Si: the Si(001) surface with 3 Si added, structure c03ad1
functional: PBEsol
ΔE vs. initial structure: 0.37 eV

HfO2: monoclinic HfO2 with 2 O added, in charge state −2, structure 826921
functional: PBEsol
ΔE vs. initial structure: 0.25 eV